DFT results

Bi₃TaO₇ (C222₁); r²SCAN+rVV10; density 9.44 g/cm³; energy above competing phases 20 meV/atom; cohesive energy 5.22 eV/atom [experiment: Bi3TaO7 (phase not stated): density 9.327 g/cm³ (from XRD lattice parameters)]
Sc4O3 (I4/mmm), no spin; r2SCAN; density 4.22 g/cm³; states at Fermi level 0.634 per eV per atom
Cs₂Tl₂PdSn₂Te₉ (P4₂/mcm); r²SCAN+rVV10; density 6.39 g/cm³; energy above competing phases 24 meV/atom; cohesive energy 3.01 eV/atom
Cu₂Nb₄O₁₁ (C2/c); r²SCAN+U; density 5.34 g/cm³
Ta2CN (R3m); r2SCAN; density 14.63 g/cm³; energy above competing phases 128 meV/atom; cohesive energy 7.94 eV/atom; states at Fermi level 0.40 per eV per atom
cesium platinide (Cs₂Pt) (Pn-3m); r²SCAN+rVV10; density 4.12 g/cm³; energy above competing phases 380 meV/atom; cohesive energy 2.30 eV/atom
V₄S₇ (P2₁/m); r2SCAN; density 2.62 g/cm³; energy above competing phases 34 meV/atom; cohesive energy 4.68 eV/atom; states at Fermi level 0.18 per eV per atom
InGa2N3 (Cmc21); r²SCAN+rVV10; density 6.55 g/cm³; energy above competing phases 10 meV/atom; cohesive energy 4.37 eV/atom
Sr4Ga10Sn13 (I-43m); r2SCAN; density 5.68 g/cm³; energy above competing phases 65 meV/atom; cohesive energy 3.12 eV/atom; states at Fermi level 0.46 per eV per atom
BiHfTaMoS₆ (P6₃/m); PBEsol; density 7.03 g/cm³; energy above competing phases 70 meV/atom
TiOSe (P213); r²SCAN+U; density 5.50 g/cm³; energy above competing phases 186 meV/atom
potassium tetrasilicate (K₂Si₄O₉) (C2/m); r2SCAN; density 2.38 g/cm³; energy above competing phases 26 meV/atom; cohesive energy 5.90 eV/atom [experiment: K2Si4O9 (phase not stated): density 2.335 g/cm³]
CsCuO2 (I41/amd); r²SCAN+U; density 4.28 g/cm³
MnO (I-4m2); r²SCAN+U; density 4.46 g/cm³ [experiment: MnO (manganosite, Fm-3m): density 5.46 g/cm³]
Li₂PdAs (F-43m); r2SCAN; density 5.89 g/cm³; energy above competing phases 9 meV/atom; cohesive energy 3.21 eV/atom; states at Fermi level 0.34 per eV per atom
lithium magnesium germanate (Li₂MgGeO₄) (Pmn2₁); r2SCAN; density 3.38 g/cm³; cohesive energy 4.87 eV/atom
niobium oxide diiodide (NbOI₂) (C2); r²SCAN+rVV10; density 5.55 g/cm³; energy above competing phases -34 meV/atom; cohesive energy 4.60 eV/atom
Ca₇Rh (R-3m), without spin polarization; r2SCAN; density 2.06 g/cm³; cohesive energy 2.55 eV/atom; states at Fermi level 1.042 per eV per atom
Ag₂MgSiTe₄ (Pnma); r2SCAN; density 4.98 g/cm³; energy above competing phases 50 meV/atom; cohesive energy 2.95 eV/atom
SrCu₂InSn (P4/nmm); r2SCAN; density 6.72 g/cm³; energy above competing phases 125 meV/atom; cohesive energy 3.30 eV/atom; states at Fermi level 0.43 per eV per atom
Cd2SeS (Pna21); r2SCAN; density 5.15 g/cm³; energy above competing phases 2 meV/atom; cohesive energy 2.69 eV/atom
copper sulfate (CuSO₄) (Pnma); r²SCAN+U; density 3.90 g/cm³; energy above competing phases -65 meV/atom [experiment: density 3.89 g/cm³ (chalcocyanite, calculated from the cell, X-ray cell)]
Ra6Pt2TlBi (Pmn21); r²SCAN+rVV10; density 8.01 g/cm³; energy above competing phases 24 meV/atom; cohesive energy 3.39 eV/atom; states at Fermi level 0.28 per eV per atom
K₂Ta₄O₁₁ (R-3c), without spin polarization; r2SCAN; density 7.71 g/cm³
ordered Hf₀.₅Zr₂.₅N₂ (C2/m); r2SCAN; density 7.93 g/cm³; energy above competing phases 52 meV/atom; cohesive energy 6.96 eV/atom; states at Fermi level 0.48 per eV per atom
Cu₃GeS₄ (P-43m); r²SCAN+rVV10; density 4.58 g/cm³; energy above competing phases 7 meV/atom; cohesive energy 4.02 eV/atom; states at Fermi level 0.60 per eV per atom
RhIrSe₃ (R3c); r²SCAN+rVV10; density 9.38 g/cm³; energy above competing phases 32 meV/atom; cohesive energy 4.72 eV/atom
Ta₂WAu₃ (P4/mmm); r2SCAN; density 18.27 g/cm³; energy above competing phases 48 meV/atom; cohesive energy 5.77 eV/atom; states at Fermi level 0.68 per eV per atom
gallium bismuthide (GaBi) (P4/nmm); r²SCAN+rVV10; density 8.61 g/cm³; energy above competing phases 72 meV/atom; cohesive energy 2.72 eV/atom; states at Fermi level 0.36 per eV per atom
antiferrodistortive strontium titanate; r2SCAN; density 5.11 g/cm³; energy above competing phases -47 meV/atom; cohesive energy 6.45 eV/atom [experiment: SrTiO3 (tausonite, cubic perovskite, Pm-3m): density 5.12 g/cm³]
RaNiO₃ (P6₃/mmc); r2SCAN; density 7.90 g/cm³; energy above competing phases -126 meV/atom; cohesive energy 4.83 eV/atom
BiTe₂ (C2/m); r²SCAN+rVV10; density 7.34 g/cm³; energy above competing phases 42 meV/atom; cohesive energy 2.70 eV/atom; states at Fermi level 0.091 per eV per atom